Computed values

CoNiSi₄ [P4/mmm] was studied in DFT-PBEsol (remark: doubtful: it includes the strain energy of another functional's geometry), where its energy relative to the R-3m order equals -3.361 meV/atom. CoFe [Fd-3m] was studied in DFT-r2SCAN (remark: doubtful: it includes the strain energy of another functional's geometry), where its energy relative to the R-3m order equals 23.93 meV/atom. Within WC, FeCoSi₄ [Imma] (remark: doubtful: it includes the strain energy of another functional's geometry) is found to have an energy relative to the R-3m order of 2.201 meV/atom. Within PBEsol+D3(BJ), BaSrF₄ [Fd3̄m] (remark: doubtful: it includes the strain energy of another functional's geometry) is found to have an energy relative to the R-3m order of 0.348 meV/atom. Within DFT-PBE, RhCo [Imma] (remark: doubtful: it includes the strain energy of another functional's geometry) is found to have an energy relative to the R-3m order of 74.75 meV/atom. TiVC₂ [P4/mmm] was studied in DFT-r2SCAN (remark: doubtful: it includes the strain energy of another functional's geometry), where its energy relative to the R-3m order equals 26.02 meV/atom. Within DFT-PBEsol, Sn₂SSe [Imma] (remark: doubtful: it includes the strain energy of another functional's geometry) is found to have an energy relative to the R-3m order of 5.620 meV/atom.